Calculated properties

- diamond cubic Si (space group Fd-3m), Sn on Si's site next to a vacancy of Si, charge +1, spin 1/2, about C2h symmetry: DD-PBE0 on HSE06 geometries (remark: sensitive to the k-mesh) summed spin population Σρ(Si) 1.00 electrons, summed spin population Σρ(Sn) 0.00 electrons